Calculated properties

4H-carborundum, H in an interstitial position (Hᵢ), net spin 1 μB at charge 0 and 0 μB at charge -1, in a metastable form at charge -1 by HISS (remark: one charge is never the lowest (negative U); such values missed their lab check) -> relaxation energy (charge 0, from the geometry of charge -1) 0.75 eV, Huang Rhys factor (charge 0, from the geometry of charge -1) 11, effective phonon energy (charge 0, along the 0/-1 configuration coordinate) 66 meV, relaxation energy (charge -1, from the geometry of charge 0) 0.84 eV, Huang Rhys factor (charge -1, from the geometry of charge 0) 11, effective phonon energy (charge -1, along the 0/-1 configuration coordinate) 73 meV
monoclinic hafnium(IV) oxide in P2₁/c, F substitutional on O (FO), on the O site with 3 Hf neighbours at a mean 2.08 Å, net spin 1 μB at charge 0 and 0 μB at charge -1 by DD-r²SCAN (remark: a lower electronic state was found; such values missed their lab check) -> relaxation energy (charge 0, from the geometry of charge -1) 0.85 eV, Huang Rhys factor (charge 0, from the geometry of charge -1) 23, effective phonon energy (charge 0, along the 0/-1 configuration coordinate) 28 meV, relaxation energy (charge -1, from the geometry of charge 0) 0.62 eV, Huang Rhys factor (charge -1, from the geometry of charge 0) 16, effective phonon energy (charge -1, along the 0/-1 configuration coordinate) 27 meV
monoclinic InGaZnO₄ (indium gallium zinc oxide) in P2/m, oxygen–indium divacancy (VO–VIn), with its cations ordered, on the In site with 6 O neighbours at a mean 2.19 Å and the O site with 3 In + 1 Zn neighbours at a mean 2.12 Å, net spin 1 μB at charge +2 and 2 μB at charge +1, in a metastable form at charge +1 by DD-r²SCAN (remark: one charge is never the lowest (negative U); from an extrapolated curve; such values missed their lab check) -> relaxation energy (charge +1, from the geometry of charge +2) 0.85 eV, Huang Rhys factor (charge +1, from the geometry of charge +2) 39
Si (elemental silicon), H-vacancy pair (Hᵢ–v_{Si}), net spin 0 μB at charge +1 and 1 μB at charge 0 by r²SCAN (remark: such values missed their lab check) -> relaxation energy (charge +1, from the geometry of charge 0) 0.12 eV, Huang Rhys factor (charge +1, from the geometry of charge 0) 9.8, effective phonon energy (charge +1, along the +1/0 configuration coordinate) 12 meV, relaxation energy (charge 0, from the geometry of charge +1) 0.13 eV, Huang Rhys factor (charge 0, from the geometry of charge +1) 11, effective phonon energy (charge 0, along the +1/0 configuration coordinate) 12 meV
alpha-quartz silicon(IV) oxide, Na in an interstitial position (Naᵢ), net spin 1 μB at charge 0 and 0 μB at charge -1, in a metastable form at charge 0 by DD-r²SCAN (remark: one charge is never the lowest (negative U); such values missed their lab check) -> relaxation energy (charge 0, from the geometry of charge -1) 3.03 eV, Huang Rhys factor (charge 0, from the geometry of charge -1) 130, effective phonon energy (charge 0, along the 0/-1 configuration coordinate) 21 meV, relaxation energy (charge -1, from the geometry of charge 0) 2.46 eV, Huang Rhys factor (charge -1, from the geometry of charge 0) 78, effective phonon energy (charge -1, along the 0/-1 configuration coordinate) 28 meV
β-trisilicon tetranitride, As substitutional on N (AsN), on the N site with 3 Si neighbours at a mean 1.74 Å, net spin 1 μB at charge +1 and 0 μB at charge 0, in a metastable form at charge +1 by HISS (remark: one charge is never the lowest (negative U); such values missed their lab check) -> relaxation energy (charge +1, from the geometry of charge 0) 1.00 eV, Huang Rhys factor (charge +1, from the geometry of charge 0) 20, effective phonon energy (charge +1, along the +1/0 configuration coordinate) 43 meV, relaxation energy (charge 0, from the geometry of charge +1) 1.61 eV, Huang Rhys factor (charge 0, from the geometry of charge +1) 30, effective phonon energy (charge 0, along the +1/0 configuration coordinate) 50 meV
GaN (gallium mononitride), Au in an interstitial position (Auᵢ), net spin 0 μB at charge +1 and 1 μB at charge 0, in a metastable form at charge +1 by r²SCAN (remark: such values missed their lab check) -> relaxation energy (charge +1, from the geometry of charge 0) 0.82 eV
zinc-blende SiGe in F4̄3m, B in an interstitial position (Bᵢ), an ordered alloy, net spin 0 μB at charge +1 and 1 μB at charge 0, in a metastable form at charge 0 by DD-r²SCAN (remark: one charge is never the lowest (negative U); from an extrapolated curve; such values missed their lab check) -> relaxation energy (charge 0, from the geometry of charge +1) 0.61 eV, Huang Rhys factor (charge 0, from the geometry of charge +1) 36
monoclinic ZrO2 in P21/c, W on Zr's site, net spin 2 μB at charge 0 and 3 μB at charge -1 by r²SCAN (remark: such values missed their lab check) -> relaxation energy (charge 0, from the geometry of charge -1) 1.21 eV, Huang Rhys factor (charge 0, from the geometry of charge -1) 33, effective phonon energy (charge 0, along the 0/-1 configuration coordinate) 32 meV, effective phonon energy (charge -1, along the 0/-1 configuration coordinate) 23 meV
A-type lanthanum sesquioxide, missing O atom (VO), on the O site with 4 La neighbours at a mean 2.39 Å, net spin 0 μB at charge +2 and 1 μB at charge +1, in a metastable form at charge +1 by HISS (remark: such values missed their lab check) -> relaxation energy (charge +2, from the geometry of charge +1) 1.13 eV, Huang Rhys factor (charge +2, from the geometry of charge +1) 41, effective phonon energy (charge +2, along the +2/+1 configuration coordinate) 23 meV, relaxation energy (charge +1, from the geometry of charge +2) 1.20 eV, Huang Rhys factor (charge +1, from the geometry of charge +2) 42, effective phonon energy (charge +1, along the +2/+1 configuration coordinate) 24 meV
sapphire (aluminum(III) oxide), Ir in an interstitial position (Irᵢ), net spin 0 μB at charge -1 and 1 μB at charge -2 by r²SCAN (remark: the same atoms are lower as another defect; from an extrapolated curve; such values missed their lab check) -> relaxation energy (charge -2, from the geometry of charge -1) 2.36 eV
Ge (germanium), Os on a lattice site (OsGe), net spin 0 μB at charge 0 and 1 μB at charge -1 by HSE (remark: such values missed their lab check) -> relaxation energy (charge 0, from the geometry of charge -1) 0.12 eV, Huang Rhys factor (charge 0, from the geometry of charge -1) 10, effective phonon energy (charge 0, along the 0/-1 configuration coordinate) 12 meV, effective phonon energy (charge -1, along the 0/-1 configuration coordinate) 11 meV, emission width at 0 K (hole capture at charge -1) 0.09 eV
monoclinic gallium sesquioxide, H-vacancy pair (Hᵢ–v_{O}), on the O site with 4 Ga neighbours at a mean 2.01 Å, net spin 0 μB at charge +3 and 1 μB at charge +2, in a metastable form at charge +2 by DD-r²SCAN (remark: one charge is never the lowest (negative U); the pair isn't bound at some charges; from an extrapolated curve; such values missed their lab check) -> relaxation energy (charge +2, from the geometry of charge +3) 0.99 eV, Huang Rhys factor (charge +2, from the geometry of charge +3) 21
cubic boron monoarsenide, missing B atom (VB), net spin 1 μB at charge -2 and 0 μB at charge -3 by DD-r²SCAN (remark: such values missed their lab check) -> relaxation energy (charge -2, from the geometry of charge -3) 0.11 eV, Huang Rhys factor (charge -2, from the geometry of charge -3) 4.7, effective phonon energy (charge -2, along the -2/-3 configuration coordinate) 23 meV, relaxation energy (charge -3, from the geometry of charge -2) 0.13 eV, Huang Rhys factor (charge -3, from the geometry of charge -2) 5.4, effective phonon energy (charge -3, along the -2/-3 configuration coordinate) 23 meV